DFT results

Task: estimate the LDA (VWN) result for palladium diarsenide [I4/mmm] (-1.2% (001) biaxial strain).
Answer: DOS within ~0.2 eV of EF 0.416 states/eV per atom and mean Fermi velocity ⟨vF⟩ 7.748 10⁵ m/s

Q: What does DFT-PBE give for a sheet of VSnSe4 (-1% uniaxial strain in its plane, at right angles to a shortest lattice vector)?
A: The DOS within ~0.2 eV of EF is 0.475 states/eV per atom.